Simulation summary

DFT (r2SCAN) gives Sc4Rh2CuGa (R-3m) (remark: metallic, and in good metals electrons carry most of the heat) a B/G of 2.78, a longitudinal speed of sound of 5.29 km s⁻¹, a transverse acoustic velocity of 2.61 km s⁻¹, an average sound velocity of 2.93 km s⁻¹, a θ_D of 338 K and a minimum lattice thermal conductivity of 0.88 W/(m·K). DFT (r2SCAN) gives Zr6SnN (R-3) a mean Bader atomic volume of zirconium of 20.2 Å³, a mean Bader atomic volume of tin of 30.9 Å³ and a mean Bader atomic volume of nitrogen of 12.5 Å³. DFT (r2SCAN) predicts that Ti4Ru5Sn (P4/mmm) has an ε_2^inter(0.5 eV) of 19, an ε_2^inter(0.75 eV) of 21, an ε_2^inter(1 eV) of 17, an ε_2^inter(1.25 eV) of 19, an ε_2^inter(1.5 eV) of 26 and an ε_2^inter(2 eV) of 35. DFT (r2SCAN) predicts that CuAuZn6 (P-1) has a bulk modulus B of 105 GPa. DFT (r2SCAN) gives Mg2RuGa3 (P6_3/mmc) a mean Bader charge on magnesium atoms of 1.59 e, a mean Bader charge on ruthenium atoms of -1.69 e and a mean Bader charge on gallium atoms of -0.50 e. DFT (r2SCAN) predicts that SrCaGa2Al2 (P-3m1) has a calculated band gap of 0.0 eV. DFT (r2SCAN) gives Y2PdSi3 (P6/mmm) a minimum Si–Si interatomic distance of 2.34 Å, a Pd–Si nearest-neighbor distance of 2.35 Å, an Y–Si nearest-neighbor distance of 3.10 Å and an Y–Pd nearest-neighbor distance of 3.11 Å. DFT (r2SCAN) predicts that Sc4Pt3 (R-3) has a bare plasma frequency ω_pl of 2.36 eV, an RMS Fermi velocity of 2.44 ×10⁵ m/s, a resistivity–mean free path product (ρλ) of 23.4 ×10⁻¹⁶ Ω m², an ω_p,min of 2.25 eV, a maximum plasma frequency of 2.42 eV and an electrical resistivity times electron mean free path (ρ·λ) for transport along the best axis of 22.4 ×10⁻¹⁶ Ω m². DFT (r2SCAN) gives HoMn2 (P6_3/mmc) a DOS at the Fermi level of 0.77 per eV per atom. r2SCAN+rVV10 gives Rb2LiNbS4 (P-1) a mean Bader atomic volume of rubidium of 28.5 Å³, a mean Bader atomic volume of lithium of 3.7 Å³, a mean Bader atomic volume of niobium of 14.4 Å³ and a mean Bader atomic volume of sulfur of 36.9 Å³. DFT (r2SCAN) predicts that CuPtIrS4 (Imma) has a mean Bader atomic volume of copper of 14.7 Å³, a mean Bader atomic volume of platinum of 15.6 Å³, a mean Bader atomic volume of iridium of 15.3 Å³ and a mean Bader atomic volume of sulfur of 19.1 Å³. DFT (r2SCAN) predicts that Ni14CuGa (Amm2) has an atomic volume of 11 Å^3/atom.